Simulation summary

Crystal & Symmetry & Method & Calculated gap between filled and empty levels [eV] \\
\hline
ordered Si$_{0.5}$Ge$_{0.25}$Sn$_{0.25}$ & No. 164 & TPSS & 0.000 \\